Q: What does hybrid DFT (HSE06) give for a (11-1)-oriented surface of monoclinic BaSeO3 [P21/m] (top layer O, then SeO, from the bulk band edges)?
A: The ionization potential is 6.62 eV.

Q: What does r2SCAN+rVV10 give for a (10-11)-oriented surface of hexagonal La3TiBi5 [P63/mcm] (top layer a half-occupied layer of TiBi2, then La)?
A: The surface energy is 0.92 J/m2.

Task: estimate the hybrid DFT (HSE06) result for a (100)-oriented surface of monoclinic Ba2Cu(BO3)2 [C2/m] (top layer Ba, then O, from the bulk band edges).
Answer: ionization potential 4.49 eV

Q: What does DFT (r2SCAN) give for cubic IrSn2 [Fm-3m]?
A: The states at Fermi level with spin-orbit coupling is 0.42 per eV per atom.

Q: What does r2SCAN+rVV10 with HSE06 band edges give for interstitial Li (Li(i)) in h-BN [P63/mmc] (remark: further charges may be stable; The perfect crystal gains by a distortion that a defect or a carrier set off in another calculation, so it is probably unstable at 0 K, and these numbers are for the undistorted form)?
A: The unpaired electrons (charge +1) is 0.00 and the unpaired electrons (charge 0) is 1.

Q: What does DFT (r2SCAN) give for a (01-12)-oriented surface of rhombohedral HoAu3Al7 [R-3c] (top layer a half-occupied layer of Al, then Au, Al and Ho and, on the other side, top layer a half-occupied layer of Al, then Al and AuAl)?
A: The mean surface energy is 1.46 J/m² and the mean tensile surface stress averaged over directions is 1.0 N/m.

Q: What does r2SCAN+rVV10 give for a (132)-oriented surface of tetragonal Mg4MnTe4Se [I-4] (top layer Mg, then Mg2MnTe4Se)?
A: The mean surface energy is 0.50 J/m² and the mean tensile surface stress averaged over directions is 0.2 N/m.

Q: What does hybrid DFT (HSE06) give for Pd on the Al site (PdAl) in AlN?
A: The transition level above valence band (+2/+1) is 0.15 eV, the transition level below conduction band (+2/+1) is 5.45 eV, the transition level above valence band (+1/0) is 1.14 eV, the transition level below conduction band (+1/0) is 4.46 eV, the transition level above valence band (0/-1) is 2.51 eV and the transition level below conduction band (0/-1) is 3.09 eV.

Task: estimate the r2SCAN+rVV10 with HSE06 band edges result for N on the Sb site (NSb) in cubic Ca2AuSb [Fm-3m].
Answer: unpaired electrons (charge 0) 0.00 and unpaired electrons (charge -1) 1

Q: What does r2SCAN with HSE06 band edges give for vanadium on the Si site in orthorhombic Si2ON2 [Cmc21]?
A: The unpaired electrons (charge +1) is 0.00, the unpaired electrons (charge 0) is 1, the unpaired electrons (charge -1) is 2 and the unpaired electrons (charge -2) is 3.

Q: What does r2SCAN+rVV10 give for monoclinic ZrTe2Br2 [C2/m]?
A: The layer electron affinity is 4.27 eV, the layer thickness between outermost nuclei is 4.72 Å, the layer spacing in the crystal is 6.80 Å and the shortest contact between layers is 3.50 Å.

Task: estimate the r2SCAN with HSE06 band edges result for Y on the Ca site (YCa) in orthorhombic Ca2Sn (4c site (0.16, 0.25, 0.57)) (remark: further charges may be stable).
Answer: transition level above valence band (+1/0) 0.39 eV and transition level below conduction band (+1/0) 0.01 eV

Task: estimate the r2SCAN+U result for the (100) surface of AgVP2O7 [P21/c] (ending in O over O and P).
Answer: moment within spheres of topmost atoms (V) 1.55 μB

Q: What does DFT (r2SCAN) give for a self-localized electron in orthorhombic Ga2Al2As2O9 [Pbam]?
A: The trapping energy is 0.58 eV, the level below conduction band is 2.52 eV and the distortion energy is 1.94 eV.

Task: estimate the r2SCAN with HSE06 band edges result for F on the O site (FO) in tetragonal Cu2HgO4 [I41/a].
Answer: zero phonon line (hole capture at charge 0) 1.19 eV, relaxation energy (hole capture at charge 0) 0.09 eV, emission peak if radiative (hole capture at charge 0) 1.10 eV and emission width at 300 K (hole capture at charge 0) 0.16 eV

Q: What does r2SCAN with HSE06 band edges give for In on the Zn site (InZn) in alpha-ZnP2O6 (remark: further charges may be stable)?
A: The transition level above valence band (+1/-1) is 5.79 eV and the transition level below conduction band (+1/-1) is 1.29 eV.